Calculated properties

Within r²SCAN+rVV10, Ta2Si2N5 in P-6m2 is found to have a magnetic moment of 0.1 μB per atom.

Pd2SnPo in P-6m2 was studied in r2SCAN, where its magnetic moment equals 0.0 μB per atom.

Within r2SCAN, LiMg2TcN4 in I-42m is found to have a magnetic moment of 0.0 μB per atom.

Within r²SCAN+rVV10, SrThTe4 in P2_1 is found to have a magnetic moment of 0.0 μB per atom.

Within r2SCAN, KSnF3 in Imm2 is found to have a magnetic moment of 0.0 μB per atom.

Within r2SCAN, KHgAs in P4/nmm is found to have a magnetic moment of 0.0 μB per atom.

KTeS in I-42d was studied in r²SCAN+rVV10, where its magnetic moment equals 0.0 μB per atom.

Within r²SCAN+rVV10, Li2ZrN2 in P-3m1 is found to have a magnetic moment of 0.0 μB per atom.

Within r2SCAN, PdPt4InSi in P4/mmm is found to have a magnetic moment of 0.0 μB per atom.

Within vdW-DF3-opt2, BaTh2C6 in C2/m is found to have a magnetic moment of 0.0 μB per atom.

Within r2SCAN, NiSi5P3 in F222 is found to have a magnetic moment of 0.0 μB per atom.

MgSb2O6 in P4_2/mnm was studied in r2SCAN, where its magnetic moment equals 0.0 μB per atom.

LaNiGe2Si in I4mm was studied in r2SCAN, where its magnetic moment equals 0.0 μB per atom.

Li2TiCl6 in C2/m was studied in r²SCAN+rVV10, where its magnetic moment equals 0.0 μB per atom.

Within r²SCAN+rVV10, Cs5GeP3 in P-62m is found to have a magnetic moment of 0.0 μB per atom.

Within r2SCAN, ScNi2Al5 in I4/mmm is found to have a magnetic moment of 0.0 μB per atom.

Within r2SCAN, ScPtP in P-6m2 is found to have a magnetic moment of 0.0 μB per atom.

CsPbF3 in Amm2 was studied in r²SCAN+rVV10, where its magnetic moment equals 0.0 μB per atom.

Within HSE06, Zn6SiO8 in P-42m is found to have a magnetic moment of 0.0 μB per atom.

BaPtSe6 in R-3 was studied in PBE, where its magnetic moment equals 0.0 μB per atom.

HfGeSe in P4/nmm was studied in r²SCAN+rVV10, where its magnetic moment equals 0.0 μB per atom.

Within r²SCAN+D4, Y2GeBr2 in R-3m is found to have a magnetic moment of 0.0 μB per atom.

Mg2ZnTeO6 in P-1 was studied in r2SCAN, where its magnetic moment equals 0.0 μB per atom.

Within r2SCAN, Zr3O4F4 in Cmmm is found to have a magnetic moment of 0.0 μB per atom.

Sr3CaTl12 in Im-3m was studied in r2SCAN, where its magnetic moment equals 0.0 μB per atom.

Within r2SCAN, NaAgNb2O6 in Pmc21 is found to have a magnetic moment of 0.0 μB per atom.

Ca2Pt2Si in Fdd2 was studied in r2SCAN, where its magnetic moment equals 0.0 μB per atom.

Within r2SCAN, AlB2-type HfB2 in P6/mmm is found to have a magnetic moment of 0.0 μB per atom.

Rb2BaHg2F4 in C2/m was studied in r²SCAN+rVV10, where its magnetic moment equals 0.0 μB per atom.

Within r2SCAN, Mg2PdGa3 in Cmcm is found to have a magnetic moment of 0.0 μB per atom.

Within r2SCAN, NaCdSb in F-43m is found to have a magnetic moment of 0.0 μB per atom.

Within r2SCAN, Hf2NiP in P2_1/m is found to have a magnetic moment of 0.0 μB per atom.